r2SCAN+rVV10 shifted to the HSE06 gap gives TlAsBr3 [C2/m] a long-wavelength index of refraction of 2.15, an ion-clamped dielectric constant of 4.64, a real part of the complex refractive index at 589 nm of 2.30, a zero-frequency electronic birefringence Δn(0) of 0.281, an optical anisotropy Δn (589 nm) of 0.362 and an Abbe value of 8.9.
r2SCAN shifted to the HSE06 gap predicts that O₈SnTiZr₂ [#3] has a long-wavelength index of refraction of 2.11, an ion-clamped dielectric constant of 4.46, a real part of the complex refractive index at 589 nm of 2.16, a zero-frequency electronic birefringence Δn(0) of 0.086, an optical anisotropy Δn (589 nm) of 0.095 and an Abbe value of 31.
r2SCAN+rVV10 shifted to the HSE06 gap predicts that As₂CdK₄ [#166] has a long-wavelength index of refraction of 2.33, an ion-clamped dielectric constant of 5.44, a real part of the complex refractive index at 589 nm of 2.91, a zero-frequency electronic birefringence Δn(0) of 0.613, an optical anisotropy Δn (589 nm) of 1.164 and a photon energy hν at the 1 per micron onset of direct absorption of 1.92 eV.
r2SCAN+U shifted to the HSE06 gap predicts that Ni₃O₄ [#65] has a long-wavelength index of refraction of 2.51, an ion-clamped dielectric constant of 6.30, a real part of the complex refractive index at 589 nm of 2.77, a zero-frequency electronic birefringence Δn(0) of 0.261, an optical anisotropy Δn (589 nm) of 0.364 and a photon energy hν at the 1 per micron onset of direct absorption of 2.65 eV.
r2SCAN+rVV10 shifted to the HSE06 gap gives Cl₆Ra₂Sr [#71] a long-wavelength index of refraction of 1.70, an ion-clamped dielectric constant of 2.88, a real part of the complex refractive index at 589 nm of 1.72, a zero-frequency electronic birefringence Δn(0) of 0.003, an optical anisotropy Δn (589 nm) of 0.004 and an Abbe value of 49.
r2SCAN+rVV10 shifted to the HSE06 gap gives CaHAsO₄·2H₂O [#9] a long-wavelength index of refraction of 1.61, an ion-clamped dielectric constant of 2.60, a real part of the complex refractive index at 589 nm of 1.63, a zero-frequency electronic birefringence Δn(0) of 0.022, an optical anisotropy Δn (589 nm) of 0.023 and an Abbe value of 64. When it is measured, the refractive index is 1.589 (pharmacolite, at 589 nm, single listed index).
r2SCAN shifted to the HSE06 gap gives Ca₂CeN₄Zr [#10] a long-wavelength index of refraction of 2.80, an ion-clamped dielectric constant of 7.81, a real part of the complex refractive index at 589 nm of 3.37, a zero-frequency electronic birefringence Δn(0) of 0.284, an optical anisotropy Δn (589 nm) of 0.468 and a photon energy hν at the 1 per micron onset of direct absorption of 1.87 eV.
r2SCAN+U shifted to the HSE06 gap predicts that LaNiO₆Te [#5] has a long-wavelength index of refraction of 2.06, an ion-clamped dielectric constant of 4.23, a real part of the complex refractive index at 589 nm of 2.17, a zero-frequency electronic birefringence Δn(0) of 0.235, an optical anisotropy Δn (589 nm) of 0.313 and a photon energy hν at the 1 per micron onset of direct absorption of 2.54 eV.
r2SCAN+rVV10 shifted to the HSE06 gap predicts that Cl₄CsSnTl [#107] has a long-wavelength index of refraction of 2.03, an ion-clamped dielectric constant of 4.11, a real part of the complex refractive index at 589 nm of 2.33, a zero-frequency electronic birefringence Δn(0) of 0.097, an optical anisotropy Δn (589 nm) of 0.411 and a photon energy hν at the 1 per micron onset of direct absorption of 2.22 eV.
r2SCAN shifted to the HSE06 gap predicts that KAg2RhF6 [R-3] has a long-wavelength index of refraction of 1.65, an ion-clamped dielectric constant of 2.71, a real part of the complex refractive index at 589 nm of 1.67, a zero-frequency electronic birefringence Δn(0) of 0.013, an optical anisotropy Δn (589 nm) of 0.016 and an Abbe value of 38.
r2SCAN shifted to the HSE06 gap with spin–orbit coupling gives La2H4Po [R-3m] a long-wavelength index of refraction of 2.83, an ion-clamped dielectric constant of 8.00, a real part of the complex refractive index at 589 nm of 3.37, a zero-frequency electronic birefringence Δn(0) of 0.106, an optical anisotropy Δn (589 nm) of 0.075 and a photon energy hν at the 1 per micron onset of direct absorption of 1.88 eV.
r2SCAN+rVV10 shifted to the HSE06 gap gives BaMg₂Sb₂ [#164] a long-wavelength index of refraction of 2.97, an ion-clamped dielectric constant of 8.83, a real part of the complex refractive index at 589 nm of 3.85, a zero-frequency electronic birefringence Δn(0) of 0.046, an optical anisotropy Δn (589 nm) of 0.019 and a photon energy hν at the 1 per micron onset of direct absorption of 2.15 eV.